Q: What does r2SCAN+D3(BJ) give for Sb at the Si position (Sb(Si)) in silicon dioxide (I4/mcm, no. 140) (site fraction 1/8)?
A: The lattice constant a is 5.663 Å, the lattice constant c is 4.796 Å, the mean distance from the doped site to its 4 nearest neighbours is 2.020 Å and the change in volume per atom is 3.822 %.

Q: What does HSE06 give for a sheet of Bi2Sb2SeTe5 (Cm) (2 layers)?
A: The calculated band gap is 0.63 eV.

Q: What does PBE give for Ge2ScBiSb2Te8 (R3m, no. 160) (remark: doubtful: it includes the strain energy of another functional's geometry)?
A: The energy of formation is -0.31 eV per atom.

Q: What does PBEsol give for ScInSi2O7 (C2, no. 5)?
A: The static permittivity is 9.8.

Task: estimate the PBEsol result for ordered Mg3P1.5As0.5 (R-3m, no. 166).
Answer: volume 21.9 Å³ per atom

Task: estimate the PBEsol result for the (110) surface of B2 RuTi (Pm-3m, no. 221) (film 4.3 angstroms in thickness).
Answer: density of states within about 0.2 eV of the Fermi level 0.752 states/eV per atom

Q: What does AM05 give for rocksalt zirconium mononitride?
A: The density of states within about 0.2 eV of the Fermi level is 0.334 states/eV per atom and the mean Fermi velocity is 10.19 10⁵ m/s.

Q: What does vdW-DF-cx give for a (110)-oriented film of boron phosphide (thickness ≈ 10 Å, As substituted for the outermost P)?
A: The calculated band gap is 0.63 eV.

Q: What does optB86b-vdW give for B at the Si position (B(Si)) (site 2 of 2) in ordered Sn0.125Ge0.625Si0.25 (P3m1, no. 156) (site fraction 1/8) (remark: doubtful)?
A: The density of states within about 0.4 eV of the Fermi level is 0.087 states/eV per atom.

Q: What does GLLB-SC give for Hf3SnC4 (hafnium tin carbide) (P-43m, no. 215)?
A: The calculated band gap is 1.60 eV.

Task: estimate the PET-OMat-S (machine-learned potential) result for the (11-20) surface of AuCu2 (P-3m1) (6.8 Å film).
Answer: surface energy 1.19 J/m²

Task: estimate the SevenNet-0 (machine-learned potential) result for a neutral Sb vacancy in Al2AsSb (R3m) (28-atom cell, from the pure elements).
Answer: defect formation energy 2.04 eV

Q: What does r²SCAN give for Al at the Si position (Al(Si)) (site 1 of 4) in ordered Hf0.25Ti0.75Si (Pm, no. 6) (dopant: Al, 12.5%)?
A: The density of states within about 0.4 eV of the Fermi level is 0.415 states/eV per atom.

As measured, HgTe (zincblende, F-43m) has a band gap of 0.0 eV (298 K, zero-gap, direct).
Task: estimate the LDA result for rocksalt mercuric telluride.
Answer: calculated band gap 0.00 eV

Q: What does PBEsol give for the (11-20) surface of Ti4HgPbC2 (titanium mercury lead carbide) (P-6m2, no. 187) (film 6.3 angstroms in thickness)?
A: The mean distance to the nearest neighbour is 2.243 Å, the distance between the film's outermost nuclei is 5.259 Å and the shortest distance between two atoms is 1.971 Å.

Q: What does PBE+D3(BJ) give for B3N2P (R32)?
A: The lattice constant a is 4.435 Å and the lattice constant c is 26.26 Å.